Simulation summary

At the PBE0@PBE level, disilicon dinitride oxide in Cmc2₁ (-2% uniaxial strain along [100]) shows a calculated lowest direct band-gap energy E_dir of 7.518 eV.
According to r2SCAN, WMoO₆ in P2₁ (-3% biaxial strain in the (001) plane) (remark: doubtful) has an electron band mass of 0.40 m₀.